According to r2SCAN, the Ca$_\text{Ga}$–P$_\text{N}$ center in gallium nitride (GaN) (charge +1, C1 symmetry) has a P–N bond length at the defect of 1.819 Å and a net spin magnetic moment of 0 Bohr magnetons. According to r2SCAN, the Mg$_\text{Si}$–P$_\text{Si}$ center in β-silicon nitride (charge -1, C1 symmetry) (remark: further local modes may be missing) has a shortest P–N bond length at the defect of 1.569 Å and a net spin magnetic moment of 0 Bohr magnetons.